First-principles data

Compound & System & Theory & Remark & Result \\
\hline
polar Pca2₁ orthorhombic HfO$_{2}$ & (011) film, biaxial strain ε = 0%, uniform switching, spacer layer becoming polar and polar layer becoming spacer & r²SCAN & the same calculation in r2SCAN+rVV10 missed its lab check; real films switch at far lower fields & intrinsic coercive field from the maximum slope of the switching path, forward 18.8 MV/cm; intrinsic coercive field for backward switching, from the steepest slope of the energy path 19.0 MV/cm \\
the reaction CHC* + O* → C2* + OH* on Mo(110) & - & harmonic transition-state theory on RPBE//rev-vdW-DF2 & - & 200 °C forward rate constant per site at unit coverages, log10(k/s⁻¹) -4.5; 300 °C forward rate constant per site at unit coverages, log10(k/s⁻¹) -1.4; 400 °C forward rate constant per site at unit coverages, log10(k/s⁻¹) 0.8; log10 k$_{b}$ (s⁻¹ per site, unit coverages) at 300 °C 7.4 \\
single N-for-O substitution in an amorphous InGaZnO$_{4}$ model obtained by cooling at 270 K ps⁻¹ & O site originally coordinated by two Ga (1.83, 1.99 Å) and two In (2.21, 2.45 Å), Fermi level at the CBM, relative to ½N$_{2}$ and ½O$_{2}$ & r²SCAN & a learned potential made the glass; not checked against measurements, and a related check on crystals missed; one site in one model; may include the glass's own relaxation & energy required to form the defect in charge state +1 5.68 eV; energy required to form the defect in charge state -1 3.88 eV \\
P21/c ZrO$_{2}$ co-doped with 12.5% Gd and 6.25% Si on the cation sublattice, charge-compensated by vacancies on 3.12% of O sites & fully relaxed, single Zr$_{26}$Gd$_{4}$Si$_{2}$O$_{62}$ SQS & HSE & not checked against measurements & mean optical dielectric constant 4.27 \\